{"compound": "interstitial oxygen at the asymmetric Σ27 grain boundary (1 -4 1)/(-11 -4 5) in body-centred cubic tungsten (35.4° misorientation)", "system": "site 12 of 88, sorted from most to least stable with an ML potential, 0.78 solute atoms nm⁻²", "method": "r²SCAN", "remark": "not checked against measurements", "segregation energy vs. lowest-energy bulk site in W (E_seg < 0: bound) [eV]": -2.55}